According to DFT-r2SCAN, AlAs (F-43m) with Si on 3.12% of the As sites (6.8×10²⁰ cm⁻³) (periodic array of neutral dopants, at the undoped r2SCAN lattice, site symmetry -43m) (remark: not checked against measurements) has an average distance from Si to its nearest neighbors of 2.425 Å, an off-site displacement of the silicon atom of 0.00 Å and an average distance from the original host atom to its nearest neighbors before substitution of 2.459 Å.